compound  symmetry  theory  result
MnSO3  P21/c  r2SCAN+U  stiffness matrix element C11 109 GPa; stiffness matrix element C12 33.5 GPa; stiffness matrix element C13 31.8 GPa; stiffness matrix element C22 57.2 GPa; stiffness matrix element C23 18.2 GPa; stiffness matrix element C33 54.2 GPa
YMn2GeC  Cmcm  r²SCAN  stiffness matrix element C11 186 GPa; stiffness matrix element C12 67.7 GPa; stiffness matrix element C13 74.4 GPa; stiffness matrix element C22 164 GPa; stiffness matrix element C23 24.6 GPa; stiffness matrix element C33 206 GPa
Ag2Pd(NO2)4  #14  r²SCAN  stiffness matrix element C46 -1.5 GPa
TiTeSe  #11  r2SCAN+rVV10  stiffness matrix element C46 -4.5 GPa
BiMg2FeO6  R3  r2SCAN+U  stiffness matrix element C15 -6.4 GPa
AgTaO3  R3c  r²SCAN  stiffness matrix element C11 294 GPa; stiffness matrix element C12 115 GPa; stiffness matrix element C13 138 GPa; stiffness matrix element C33 275 GPa; stiffness matrix element C44 66.8 GPa; stiffness matrix element C14 -16.8 GPa
Ba2ZrOSe3  #71  r2SCAN+rVV10  stiffness matrix element C11 168 GPa; stiffness matrix element C12 38.5 GPa; stiffness matrix element C13 30.8 GPa; stiffness matrix element C22 140 GPa; stiffness matrix element C23 22.4 GPa; stiffness matrix element C33 122 GPa
C6H8N12Zn  #2  r2SCAN+rVV10  stiffness matrix element C24 0.4 GPa; stiffness matrix element C25 -0.9 GPa; stiffness matrix element C26 0.3 GPa; stiffness matrix element C34 0.3 GPa; stiffness matrix element C35 4.3 GPa; stiffness matrix element C36 -0.8 GPa
TaF5  Pnma  r2SCAN+rVV10  stiffness matrix element C11 29.2 GPa; stiffness matrix element C12 17.7 GPa; stiffness matrix element C13 2.3 GPa; stiffness matrix element C22 44.0 GPa; stiffness matrix element C23 3.7 GPa; stiffness matrix element C33 29.5 GPa
TiMoS3  #11  r²SCAN  stiffness matrix element C11 151 GPa; stiffness matrix element C12 39.7 GPa; stiffness matrix element C13 61.8 GPa; stiffness matrix element C22 207 GPa; stiffness matrix element C23 55.9 GPa; stiffness matrix element C33 199 GPa
Sc4PtGa3  Pmm2  r²SCAN  stiffness matrix element C44 65.7 GPa; stiffness matrix element C55 34.2 GPa; stiffness matrix element C66 93.3 GPa
TiAuB  #63  r²SCAN  stiffness matrix element C44 144 GPa; stiffness matrix element C55 170 GPa; stiffness matrix element C66 151 GPa